Calculated properties

Formula  Symmetry  System  Method  Remark  Specific surface energy [J/m²]
SrPd2BiP  I4mm  (110) surface, 4.4 Å film  PBEsol  -  0.67
hexagonal HfWN2  P-6m2  (11-20) surface, t_film = 5.5 Å  PBE  -  0.74
orthorhombic WGeSi  Cmcm  (110) surface, t_film = 12.1 Å  r2SCAN+rVV10  doubtful: it includes the strain energy of another functional's geometry  2.25
cubic CoCuAl  F-43m  (110) surface, t_film = 5.8 Å  LDA  doubtful: it includes the strain energy of another functional's geometry  1.71
hexagonal Na3Sb  P63/mmc  (10-10) surface, 4.6 Å film  LDA  doubtful: it includes the strain energy of another functional's geometry  0.49
orthorhombic ordered Zr0.5Ti0.5Si  Pmn21  (100) surface, t_film = 3.7 Å  WC  doubtful: it includes the strain energy of another functional's geometry  2.10
tetragonal AuIn  P4/mmm  (110) surface, t_film = 5.3 Å  revPBE  doubtful: it includes the strain energy of another functional's geometry  0.24
monoclinic ordered Hf0.5Zr0.5Au2  C2/m  (100) surface, t_film = 17.4 Å  PBE  doubtful: it includes the strain energy of another functional's geometry  1.68
TiHfCN  P4/mmm  (110) surface, 4.4 Å film  WC  doubtful: it includes the strain energy of another functional's geometry  1.86
tetragonal SbSe3  P4/mmm  (100) surface, t_film = 8.7 Å  PBEsol  -  0.12
β-tin-type InSb  I-4m2  (100) surface, 14.5 Å film  LDA  doubtful: it includes the strain energy of another functional's geometry  0.54
Ni2Cu3Al5  P4/mmm  (110) surface, 4.2 Å film  SevenNet-0 (machine-learned potential)  -  1.19